Simulation summary

a learned potential, on a structure that the potential relaxed and DFT didn't predicts that HfIr2LiSn2 in P63/mmc has a volume after relaxation with a machine-learning interatomic potential instead of DFT of 17.44 Å^3/atom, a MLIP formation energy (MLIP-relaxed structure, no DFT relaxation) of -0.567 eV atom⁻¹ and a ΔE_MLIP vs. competing phases (MLIP-relaxed, not DFT-relaxed) of 98 meV atom⁻¹.